First-principles data

Formula & Space group & System & experiment & Method & Remark & Result \\
\hline
CdAgCsSe$_{2}$ & I$\bar{4}$m2 & - & - & mBJ & doubtful & reciprocal of the direction-averaged inverse hole effective mass 0.849 m_e \\
NbTaLu$_{2}$O$_{8}$ & P$\bar{1}$ & 2 + 2 superlattice & - & r2SCAN & - & reciprocal of the direction-averaged inverse hole effective mass 1.815 m_e \\
Nb$_{2}$NaLiSe$_{6}$ & Amm2 & - & - & AM05 & - & reciprocal of the direction-averaged inverse hole effective mass 0.763 m_e \\
Li2Nb2FeRuPb2 & P-4m2 & 2 + 2 superlattice & - & PBEsol & - & reciprocal of the direction-averaged inverse hole effective mass 0.811 m_e \\
Bi$_{2}$Sn$_{4}$RbCs$_{3}$Sb$_{2}$ & Cm & 1 + 1 superlattice & - & r²SCAN-L & doubtful: the gap is so narrow that the bands may be inverted & reciprocal of the direction-averaged inverse hole effective mass 0.243 m_e \\
MgAlGaSe4 & P2 & 2 + 2 superlattice & - & HSE06 & doubtful & reciprocal of the direction-averaged inverse hole effective mass 0.967 m_e \\
AuAgK$_{2}$Rb$_{2}$P$_{2}$ & Pm & 2 + 2 superlattice & - & HSE06 & doubtful & reciprocal of the direction-averaged inverse hole effective mass 4.553 m_e \\
Zn$_{2}$Mg$_{2}$S$_{2}$SeTe & Pm & 2 + 2 superlattice & - & PBEsol & doubtful & reciprocal of the direction-averaged inverse hole effective mass 0.545 m_e \\
monoclinic Mg3Cd3SeSTe4 & Cm & 1/1 SL & - & PBEsol & - & reciprocal of the direction-averaged inverse hole effective mass 0.287 m_e \\
Ca2Mg2TaNbN6 & C2 & 1 + 1 superlattice & - & MS-B86bl & - & reciprocal of the direction-averaged inverse hole effective mass 0.594 m_e \\
BaCaZn2Bi2H2 & Pm & 2 + 2 superlattice & - & r2SCAN & - & reciprocal of the direction-averaged inverse hole effective mass 0.106 m_e \\
TiGeO$_{4}$ & P2$_{1}$ & 2 + 2 superlattice & - & PBEsol & doubtful & reciprocal of the direction-averaged inverse hole effective mass 2.610 m_e \\
Pt$_{3}$Rb$_{2}$Se$_{2}$S$_{2}$ & Fmm2 & 1 + 1 superlattice & - & r2SCAN & - & reciprocal of the direction-averaged inverse hole effective mass 0.920 m_e \\
Cs3Rb3TeSe5 & P31m & 1 + 1 superlattice & - & WC & doubtful & reciprocal of the direction-averaged inverse hole effective mass 2.092 m_e \\
RbCsC$_{2}$N$_{2}$ & Pc & 2 + 2 superlattice & - & r2SCAN & - & reciprocal of the direction-averaged inverse hole effective mass 3.056 m_e; median photon energy of the optical transitions 11.05 eV \\
V2CoIrNi2Si6 & Pm & 1 + 1 superlattice & - & r²SCAN+rVV10 & doubtful: the gap is so narrow that the bands may be inverted & reciprocal of the direction-averaged inverse hole effective mass 1.499 m_e \\
CuLiBaO$_{2}$ & P$\bar{4}$m2 & 2 + 2 superlattice & - & r2SCAN & doubtful & reciprocal of the direction-averaged inverse hole effective mass 5.834 m_e \\
GaAlRe$_{2}$Si$_{2}$ & P2$_{1}$/m & 2 + 2 superlattice & - & PBEsol & doubtful: the gap is so narrow that the bands may be inverted & reciprocal of the direction-averaged inverse hole effective mass 0.243 m_e \\
Al$_{2}$MgSe$_{4}$ & P$\bar{4}$2m & - & - & TM & doubtful & reciprocal of the direction-averaged inverse hole effective mass 0.908 m_e \\
AgCuY$_{2}$O$_{4}$ & P$\bar{3}$m1 & 2 + 2 superlattice & - & BEEF-vdW & doubtful & reciprocal of the direction-averaged inverse hole effective mass 5.909 m_e \\
SnTiS$_{4}$ & P$\bar{4}$m2 & 2 + 2 superlattice & - & r2SCAN & - & reciprocal of the direction-averaged inverse hole effective mass 0.618 m_e \\
MgPb2SnS4 & C2/m & - & - & r2SCAN & - & reciprocal of the direction-averaged inverse hole effective mass 0.265 m_e \\
LiSrSbTe$_{3}$ & P2$_{1}$/m & - & - & PBEsol & doubtful & reciprocal of the direction-averaged inverse hole effective mass 0.475 m_e \\
MgBaSbH & P4/nmm & - & - & GLLB-SC & - & reciprocal of the direction-averaged inverse hole effective mass 0.529 m_e \\
CdMnCs$_{2}$Br$_{6}$ & P$\bar{6}$m2 & 2 + 2 superlattice & - & r²SCAN+rVV10 & not the ground state; doubtful & reciprocal of the direction-averaged inverse hole effective mass 1.500 m_e \\
rhombohedral perovskite potassium metaniobate & - & - & - & r2SCAN & doubtful & reciprocal of the direction-averaged inverse hole effective mass 1.687 m_e \\
GaAlSc$_{2}$N$_{4}$ & Pm & 3 + 3 superlattice & - & r2SCAN & doubtful & reciprocal of the direction-averaged inverse hole effective mass 1.837 m_e \\
titanium(IV) oxide & I4$_{1}$/amd & - & TiO2 (anatase, I41/amd): hole mass 0.8 m_e & r2SCAN & doubtful & reciprocal of the direction-averaged inverse hole effective mass 1.347 m_e \\
NbSeSH & R3m & 1 + 1 superlattice & - & HSE06+D3(BJ) & - & reciprocal of the direction-averaged inverse hole effective mass 1.021 m_e; G$_{Hill}$ 52.37 GPa; E$_{Hill}$ 126.6 GPa; C$_{11}$ 254.4 GPa; C$_{12}$ 69.30 GPa; C$_{13}$ 13.95 GPa \\
trigonal BaSrMg2P2H2 & P3m1 & 1/1 SL & - & WC & - & reciprocal of the direction-averaged inverse hole effective mass 0.547 m_e \\
Hf$_{2}$SiGeO$_{8}$ & I$\bar{4}$m2 & 1 + 1 superlattice & - & r2SCAN & - & reciprocal of the direction-averaged inverse hole effective mass 2.618 m_e \\
potassium chloroaurate & C2/c & - & - & LAK & - & reciprocal of the direction-averaged inverse hole effective mass 3.102 m_e \\